H2O2* → 2 OH* on Mo(110) with 2.3 EtCp/nm² preadsorbed, slab area 1.75 × 10⁻¹⁴ cm² per cell by RPBE//rev-vdW-DF2 (remark: an adsorbed state may be short-lived; no saddle, as the path falls straight to the products) → energy of the proposed path's top above the adsorbed reactant 0.36 eV
reaction Cu(acac)2* → Cu(acac)* + acac* on Al/Cu-terminated θ-CuAl2(101), acac: acetylacetonate by rev-vdW-DF2 (remark: this method missed its lab check; it probably has a faster way to split; no saddle was found on the path; further bonds break past the saddle) → energy of the proposed path's top above the adsorbed reactant 0.00 eV, energy of the proposed path's top relative to the gas-phase reactant -4.47 eV
F–P bond cleavage in adsorbed PF, leaving F* and P*, on NiAl(100) with Al termination by r²SCAN+rVV10//rev-vdW-DF2 (remark: the same calculation in rev-vdW-DF2 missed its lab check; no saddle, as the path falls straight to the products) → energy of the proposed path's top above the adsorbed reactant 0.23 eV
reaction Ni(dmap)* → Ni* + dmap* on Ni(111), dmap: 1-dimethylamino-2-propoxide by r²SCAN+rVV10//rev-vdW-DF2 (remark: the same calculation in rev-vdW-DF2 missed its lab check; no saddle, as the path falls straight to the products) → energy of the proposed path's top above the adsorbed reactant 0.36 eV
CF3CHO* → CF3CO* + H* on Ir(100) by r²SCAN+rVV10//rev-vdW-DF2 (remark: the same calculation in rev-vdW-DF2 missed its lab check; no saddle was found on the path) → energy of the proposed path's top above the adsorbed reactant 0.00 eV, energy of the proposed path's top relative to the gas-phase reactant -1.83 eV
reaction SiI* → I* + Si* on Si/Ti-terminated C54-TiSi2(131) (axes a < b < c) by rev-vdW-DF2 (remark: this method missed its lab check; no saddle was found on the path) → energy of the proposed path's top above the adsorbed reactant 0.00 eV
Ru(CH2CHCHCH2)(CO)3* → Ru(CO)3* + CH2CHCHCH2* on NH-precovered Ru(0001) (7.5 NH/nm²), slab area 1.59 × 10⁻¹⁴ cm² per cell by rev-vdW-DF2 (remark: this method missed its lab check on clean surfaces' barriers; a ligand is bound by another atom than usual; the layer has a lower arrangement that the search missed; no saddle, and the path may rise further) → energy of the proposed path's top above the adsorbed reactant 1.14 eV
Rh(CH2CHCH2)(CO)2* → Rh(CH2CHCH2)(CO)* + CO* on CH2CHCH2-precovered Rh(111) (2.0 CH2CHCH2/nm²), slab area 1.01 × 10⁻¹⁴ cm² per cell by r²SCAN+rVV10//rev-vdW-DF2 (remark: the same calculation in rev-vdW-DF2 missed its lab check on clean surfaces' barriers; no saddle, as the path falls straight to the products; the slab's lower magnetic state isn't used; the top lies below the separated reactants or products) → energy of the proposed path's top above the adsorbed reactant -0.10 eV, energy of the proposed path's top relative to the gas-phase reactant -3.82 eV
reaction SiH3SiH2* → SiH3* + SiH2* on Si-terminated IrSi(011) (axes b < a < c) precovered with 10.2 F per nm², slab area 1.57 × 10⁻¹⁴ cm² per cell by r²SCAN+rVV10//rev-vdW-DF2 (remark: the same calculation in rev-vdW-DF2 missed its lab check on clean surfaces' barriers; the surface itself rearranges; the layer rearranges into a lower form than its reference; an adsorbed state may be short-lived; the layer has a lower arrangement that the search missed; counts from the reactant's rearranged layer; the top may be too high, as its layer is in a higher form than the reactant's; the search may have missed a lower arrangement of the layer; may include a further rebuilding of the surface; the barrier may be far too high, as the top wasn't joined to the reactant; no saddle, as the path falls straight to the products) → energy of the proposed path's top above the adsorbed reactant 1.56 eV
elementary step *SiH2Br2 → *SiH2Br + *Br over Sc/Si-terminated ScSi(010) (lattice parameters ordered c < a < b) by rev-vdW-DF2 (remark: this method missed its lab check; an adsorbate has partly split; it probably has a faster way to split; no saddle was found on the path) → energy of the proposed path's top above the adsorbed reactant 0.00 eV
reaction Al(CH3CH(CH2)CH3)2(CH3O)* → Al(CH3CH(CH2)CH3)(CH3O)* + CH3CH(CH2)CH3* on Al-terminated D023-ZrAl3(110) by r²SCAN+rVV10//rev-vdW-DF2 (remark: the same calculation in rev-vdW-DF2 missed its lab check; no saddle, as the path falls straight to the products; the top lies below the separated reactants or products) → energy of the proposed path's top above the adsorbed reactant -0.01 eV, energy of the proposed path's top relative to the gas-phase reactant -2.43 eV
reaction Ti(CH3)Cl3* → Ti(CH3)Cl2* + Cl* on Al-terminated γ-TiAl(110) precovered with 6.6 C2H5 per nm², slab area 1.37 × 10⁻¹⁴ cm² per cell by RPBE//rev-vdW-DF2 (remark: the surface itself rearranges; an adsorbed state may be short-lived; the barrier may be far too high, as the path may not begin at the reactant's lowest pose; the layer rearranges into a higher form than its reference, and a lower one may exist; may include a further rebuilding of the surface; the barrier may be far too high, as the top wasn't joined to the reactant; no saddle, as the path falls straight to the products; the reactant is unbound in this method, so this means little) → energy of the proposed path's top above the adsorbed reactant 3.57 eV
Si3H8(ads) → SiH3SiH2(ads) + SiH3(ads) on Si-terminated MoSi2(112) (tetragonal phase) precovered with 14.5×10¹⁴ F atoms/cm², slab area 1.24 × 10⁻¹⁴ cm² per cell by r²SCAN+rVV10//rev-vdW-DF2 (remark: the same calculation in rev-vdW-DF2 missed its lab check on clean surfaces' barriers; the surface itself rearranges; the layer rearranges into a lower form than its reference; the layer has a lower arrangement that the search missed; counts from the reactant's rearranged layer; may include a further rebuilding of the surface; no saddle, and the path may rise further) → energy of the proposed path's top above the adsorbed reactant 2.79 eV
surface reaction Al(N(CH3)2)(C5H4C2H5)(ad) → Al(N(CH3)2)(ad) + C5H4C2H5(ad) on Al/Ru-terminated RuAl (110) by RPBE//rev-vdW-DF2 (remark: an adsorbate's ring lies on the surface, and has nearly left its metal; the barrier may be far too high, as the top wasn't joined to the reactant; no saddle, as the path falls straight to the products; the top lies below the separated reactants or products) → energy of the proposed path's top above the adsorbed reactant -0.14 eV
the reaction Ni(CH2CHCH2)(Cp)* → Ni(CH2CHCH2)* + (Cp)* on Ni/Si-terminated NiSi(111) precovered with 1.7 CH2CHCH2 per nm², 1.16 nm² cell by r²SCAN+rVV10//rev-vdW-DF2 (remark: the same calculation in rev-vdW-DF2 missed its lab check on clean surfaces' barriers; no saddle, and the path may rise further) → energy of the proposed path's top above the adsorbed reactant 0.26 eV, energy of the proposed path's top relative to the gas-phase reactant -1.77 eV
the reaction Al(C2H5)3* → Al(C2H5)2* + C2H5* on Al-terminated Al3Ti(110) precovered with 10.0 Cl per nm², 1.4 nm² cell by r²SCAN+rVV10//rev-vdW-DF2 (remark: the same calculation in rev-vdW-DF2 missed its lab check on clean surfaces' barriers; the surface itself rearranges; the layer has a lower arrangement that the search missed; may include a further rebuilding of the surface; no saddle was found on the path) → energy of the proposed path's top above the adsorbed reactant 0.39 eV